DFT results

## Zr<sub>2</sub>CoNiSi<sub>2</sub> (Pmc2<sub>1</sub>)
DFT (r2SCAN) results
heat of formation: -0.87 eV per atom